Computed values

V_As near the interface of Al$_2$O$_3$ with cation-terminated In$_{0.5}$Ga$_{0.5}$As(001) (7.9 Å into the In0.5Ga0.5As from interface 1, the upper cation-terminated (001) face of In0.5Ga0.5As against Al2O3) was studied in HISS (remark: one site in one model; one charge is only metastable; the defect moves or rebonds away from this site; the same calculation in HSE06 missed its lab check), where its (-1/-3) charge transition level above the VBM of In$_{0.5}$Ga$_{0.5}$As equals 1.27 eV and its (-2/-3) charge transition level above the VBM of In$_{0.5}$Ga$_{0.5}$As equals 1.14 eV.